Simulation summary

r²SCAN run on Rh5Sn3 (Cmmm, orthorhombic), Ga on the Sn site (Ga_Sn) (8-fold site), substituted fraction x = 1/12 finished: substitutional energy = -0.39 eV
PET-MAD-S 1.6 (machine-learned potential) run on YSi2 (P6/mmm), Ge substituting for Si, 1 in 16 finished: substitutional energy = 0.04 eV
PET-OMAD-S (machine-learned potential) run on ZrNbRuC (P-6m2, hexagonal), Ti on the Nb site (Ti_Nb), substituted fraction x = 1/8 finished: substitutional energy = -0.39 eV
r²SCAN run on Ti2Sn (P6_3/mmc, hexagonal), Ag on the Sn site (Ag_Sn), substituted fraction x = 1/12 (remark: doubtful) finished: substitutional energy = 1.63 eV
r2SCAN+rVV10 run on stannite-type Cu2S4SnZn, Re on the Sn site, substitution level 1/5 finished: substitutional energy = 1.77 eV
MACE-MPA-0+D3(BJ) (machine-learned potential) run on iron disilicide (Cmce, orthorhombic), W on the Fe site (W_Fe) (site 2 of 2), substituted fraction x = 1/8 finished: substitutional energy = 1.88 eV
LDA run on alpha-quartz germanium dioxide, Na on the Ge site (Na_Ge), substituted fraction x = 1/9 (remark: doubtful: it includes the strain energy of another functional's geometry) finished: substitutional energy = 4.88 eV
r²SCAN run on Zr2Ta2MoC5 (Imm2, orthorhombic), Ge on the C site (Ge_C) (site 2 of 5), substituted fraction x = 1/15 finished: substitutional energy = 2.35 eV
MS-B86bl run on Heusler MnCo2Sn, Mg on the Sn site (Mg_Sn), substituted fraction x = 1/8 (remark: doubtful: it includes the strain energy of another functional's geometry) finished: substitutional energy = 1.35 eV
r2SCAN+rVV10 run on trigonal lanthanum fluoride, O on the F site (O_F) (next to 6 F and 3 La), substituted fraction x = 1/54 finished: substitutional energy = 4.10 eV
optB86b-vdW run on scheelite strontium tungstate (I4_1/a, tetragonal), Te on the W site (Te_W), substituted fraction x = 1/10 (remark: doubtful: it includes the strain energy of another functional's geometry) finished: substitutional energy = 5.35 eV
LDA run on Ca2IrRh3 (R-3m, rhombohedral), Pt on the Ir site (Pt_Ir), substituted fraction x = 1/4 (remark: doubtful: it includes the strain energy of another functional's geometry) finished: substitutional energy = -0.93 eV
GGA-PBEsol run on Ba4PBiO (I4mm), Se substituting for Bi, 1 in 5 finished: substitutional energy = -1.09 eV
HSE run on Heusler ScPd2In (Fm-3m), Au substituting for Pd, 1 in 16 finished: substitutional energy = 0.69 eV
HSE run on Hf5CuSb3 (P63/mcm), Si substituting for Sb, 1 in 12 finished: substitutional energy = -0.12 eV
r²SCAN run on wurtz-stannite copper zinc silicon sulfide, Pd on the Zn site (Pd_Zn), substituted fraction x = 1/4 finished: substitutional energy = 2.06 eV
LDA run on Sc4PdAu2Ga (R-3m), In substituting for Ga, 1 in 4 (remark: doubtful: it includes the strain energy of another functional's geometry) finished: substitutional energy = 0.37 eV
LDA run on ScNiAl4 (P21/m), Hg substituting for Al (4-fold site), 1 in 16 (remark: doubtful: it includes the strain energy of another functional's geometry) finished: substitutional energy = 0.85 eV
r²SCAN run on ZrGeO4 (C2/c), Bi substituting for Ge, 1 in 4 finished: substitutional energy = 3.94 eV
r²SCAN run on HfZrTa2Ge2 (I4mm, tetragonal), Nb on the Ta site (Nb_Ta), substituted fraction x = 1/10 finished: substitutional energy = -0.18 eV
r²SCAN run on Ge8S3Te5 (Pm), Sb substituting for Te (site 1 of 5), 1 in 10 (remark: doubtful: it includes the strain energy of another functional's geometry) finished: substitutional energy = 0.58 eV
r2SCAN+SOC run on LaScTiIr2 (I-4m2, tetragonal), Hf on the Sc site (Hf_Sc), substituted fraction x = 1/5 finished: substitutional energy = -0.07 eV
GGA-PBEsol run on Rb2ScAgF6 (I4/mmm), Br substituting for F, 1 in 18 finished: substitutional energy = 2.58 eV
r²SCAN run on TiMn3Ir2Al2 (P-4m2, tetragonal), vanadium on the Ti site, substituted fraction x = 1/4 (remark: doubtful: it includes the strain energy of another functional's geometry) finished: substitutional energy = 0.68 eV